Simulation summary

[HSEsol] Zr2IrGa3 (R-3m): theoretical bandgap = 0.0 eV